Calculated properties

monolayer MoS2, one impact of a neutral 50 eV Ar atom, polar angle of incidence 75°, impact parameters of 1.18 Å and 0.63 Å with respect to two first-layer S atoms, surface temperature 0 K, evaluated when the force on the projectile peaks | PBEsol on r²SCAN geometries (remark: not checked against measurements; one trajectory, not a mean) | potential energy referenced to the undisturbed surface and a distant projectile 5.58 eV
the reaction AlH(CH3)2* → AlH(CH3)* + CH3* on Al/Sc-terminated Al3Sc(111) precovered with 8.6 CH3 per nm², 1.16 nm² cell | rev-vdW-DF2 | transition-state Al–C bond length for the bond being broken 2.80 angstrom | modulus of the imaginary harmonic frequency of the transition structure on a rigid slab 52 cm⁻¹ | change in forward activation energy on including zero-point energy 0.07 eV
amorphous GaZnO_x (Ga/Zn = 1/2), O atom (bonded to 1 Ga and 2 Zn; 3.61 Å from the defect) at an O vacancy holding two H (charge +2; as one H on metal and a hydroxyl; the missing O was bonded to 4 Zn; nearest metals Zn at 1.8 Å, Zn at 1.9 Å, Zn at 2.1 Å, Zn at 2.4 Å and Zn at 3.4 Å) | HSE06 on r²SCAN geometries (remark: such values missed their lab check; a learned potential made the glass) | ¹⁷O C_Q 4.82 MHz
bare Ge(100) showing the p(2×2) buckled-dimer structure, reaction ZrCl4 → ZrCl3* + Cl* (dissociative adsorption), 1.28 nm² supercell | r²SCAN+rVV10 | bond distance of the new Zr-Ge bond in the product state 2.67 angstrom | bond distance of the new Cl-Ge bond in the product state 2.20 angstrom
gas-phase dissociative ionization e⁻ + NbF5(SMe2) → NbF4(SMe2)⁺ + F + 2 e⁻ | ωB97M-V//ωB97X-D3(BJ) (remark: not checked against measurements) | thermochemical threshold Eth(0 K) 12.47 eV
adsorbate-free Au(111) surface, ordered monolayer of the phosphonic acid C6H6F9O3P (R-PO(OH)2 → RPO3H* + ½ H2, R = 1H,1H,2H,2H-perfluorohexyl), coverage 2.29 molecules nm⁻², 1 per surface cell | rev-vdW-DF2 (remark: without the herringbone reconstruction) | total number of gauche linkages in the tails 0 per cell | average number of molecule–surface bonds 2 per molecule | mean bond length between adsorbate O and surface Au 2.27 angstrom
amorphous InGaO_x (In/Ga = 1/2), In atom (neighbours O at 2.07, 2.09, 2.15, 2.20 and 2.23 Å; nearest metal Ga at 3.18 Å), sample 4, generated by quenching, no defect introduced | LAK ΔSCF on r²SCAN geometries (remark: not checked against measurements; a learned potential made the glass) | In 3d core-level shift (CLS) from the mean In binding energy in the pristine film 0.02 eV
reaction Ru(C2H5)Cp(CO)2* → Ru(cyclo[CCHCHCHCH])(C2H5)(CO)2* + H* on Ru(10-15) precovered with 11.8 H per nm², supercell area of 1.69 nm² | harmonic transition-state theory on RPBE//rev-vdW-DF2 (remark: only an estimate, as no saddle converged; may be too fast, as any rise to the separated fragments isn't counted) | log10(reaction probability per collision from the gas) at 300 °C, site blocking by the layer ignored -18.4
gas-phase ligand exchange WH2Cp2 + Al(C2H5)3 → WH(C2H5)Cp2 + AlH(C2H5)2 | transition-state theory with Eckart tunneling on PBE0-D3(BJ)//ωB97X-D3(BJ) (remark: not checked against measurements) | log10 k_HPL at 100 °C (k in cm³/molecule/s) -37.0 | log10 k_HPL at 200 °C (k in cm³/molecule/s) -32.6 | log10 k_HPL at 300 °C (k in cm³/molecule/s) -29.7 | log10 k_HPL at 400 °C (k in cm³/molecule/s) -27.6
BN [F-43m], lattice N atom given an initial recoil energy, 29.7 eV transferred to an atom coordinated to 4 B, single event, 184 atoms per cell, 0 K, initial momentum along [0.17 -1 0.01], 48° off the direction to a bonded atom, N lying 3.6 Å downrange at a lateral offset of 0.6 Å | HSE06 on r²SCAN geometries (remark: not checked against measurements) | total formation energy of the relaxed residual defects 15.37 eV
HfSSe (S-Hf-Se from the bottom) on SnS2 bilayer in AbC AbC stacking, atomic planes listed from the bottom, A/B/C for anions, layers strained to share one in-plane unit cell | r²SCAN+rVV10 (remark: not checked against measurements) | vacuum-aligned VBM at Γ (upper-side vacuum) -6.118 eV | VBM weight on layer 1 from the bottom 0.00 % | VBM weight on layer 2 from the bottom 100 % | CBM energy at the M point referenced to the top-surface vacuum level -5.250 eV | wavefunction weight on layer 1 from the bottom at the conduction band edge Ec 71 % | wavefunction weight on layer 2 from the bottom at the conduction band edge Ec 29 %
amorphous In-Zn oxide (In:Zn = 1:1), O atom (bonded to 1 In and 3 Zn; 3.93 Å from the defect) at interstitial H (charge -1; as H on metal; nearest metals Zn at 1.7 Å, Zn at 1.8 Å, Zn at 2.8 Å, Zn at 3.1 Å and In at 3.5 Å) | HSE06 on r²SCAN geometries (remark: such values missed their lab check; a learned potential made the glass; usually not the lowest form at this charge) | ¹⁷O C_Q -2.20 MHz
unsupported 7-cation-layer slab model of the (0001) surface of α-Al2O3 (corundum, R-3c), indexed with a 4.8 × 4.8 × 13.0 Å unit cell, 2×2 lateral cell, unpassivated faces, 2 Ca at Al sites plus 1 vacant O site per 78 Å² cell, dopants in the next-to-outermost cation layer | r²SCAN+rVV10 (remark: not checked against measurements) | mean change on doping in the bond vectors of cation layer 7, counted from the face near the dopants 0.00 angstrom
bare α-Al2O3(0001), reaction WCl5 → WCl4* + Cl* (dissociative adsorption), cell area 1.37 nm² | r²SCAN+rVV10 (remark: charges from the smooth valence density) | TS Bader charge summed over the atoms from the gas -0.55 e | total Bader charge of the atoms that came from the gas, with the products adsorbed -0.60 e
zinc-blende GaAs [F-43m], Cr on Ga's site, charge 0, spin 3/2, about C3v symmetry, nucleus: As with 4 Ga at 2.45 to 2.46 Å, 6.18 Å from the atom with the most spin, mean of 6 alike | DD-PBE0 on HSE06 geometries (remark: rough, as it's sensitive to the k-mesh) | quadrupole coupling constant e²qQ/h of ⁷⁵As -9.74 MHz
slab model of the tetragonal Hf0.5Zr0.5O2 (101) surface (P42/nmc, free-standing, 3 cation layers), Miller indices referred to a 3.6 × 3.6 × 5.2 Å cell, alternating Hf and Zr planes, 4 O each replaced by 2 F per surface per 45 Å² cell | r²SCAN+rVV10 (remark: not checked against measurements; it may have no barrier to the lower form; only metastable; the k-mesh can miss a band edge) | bulk-based electron affinity of the surface with the higher vacuum level 5.65 eV | electron affinity measured from the bulk EC to the lower of the two surface vacuum levels 5.59 eV